DFT results

RPBE ΔSCF on r²SCAN+rVV10 geometries run on clean (0001) surface of cobalt, In atom (in C2H6In; bonded to 2 C, and to 2 Co of the surface) of the adsorbed product of the step InMe3 → InMe2* + Me*, surface concentration Γ = 1.19 nm⁻² (remark: not checked against measurements; the product may have lower forms) finished: work-function-corrected In 3d5/2 core-level shift relative to In bonded to 3 C in gaseous InMe3 (adsorbate-free surface Φ added) = -2.01 eV